First-principles data

Calculations on the (100) face of orthorhombic TiCo2NiSi2 [Pmn21] (thickness t = 5.4 Å) with r²SCAN yield an E_surf of 2.45 J m⁻². With HSEsol, we obtain for the (11-20) face of hexagonal Ti2VC [P63/mmc] (thickness t = 7.3 Å) (remark: doubtful: it includes the strain energy of another functional's geometry) an E_surf of 2.20 J m⁻². With GGA-PBEsol, we obtain for the (110) face of tetragonal Pt2Pd3Cu [P4/mmm] (thickness t = 3.9 Å) an E_surf of 2.06 J m⁻². Calculations on the (11-20) face of rhombohedral Li4SrBi2 [R-3m] (thickness t = 4.8 Å) with HSE12+SOC (remark: doubtful: it includes the strain energy of another functional's geometry) yield an E_surf of 0.52 J m⁻². Calculations on the (100) surface of Ti6CoCu [I4/mmm] (6.3 Å film) with N12 (remark: doubtful: it includes the strain energy of another functional's geometry) yield an E_surf of 2.05 J m⁻². With GGA-PBEsol, we obtain for the (001) face of monoclinic Ti2VC2 [C2/m] (thickness t = 11.0 Å) an E_surf of 2.74 J m⁻². With PET-OMat-S (machine-learned potential), we obtain for the (110) surface of V2CrMn [Fm-3m] (4.0 Å film) an E_surf of 2.84 J m⁻². With GGA-PBEsol, we obtain for the (101) face of tetragonal In2AlTe4 [I-42m] (thickness t = 17.0 Å) an E_surf of 0.29 J m⁻².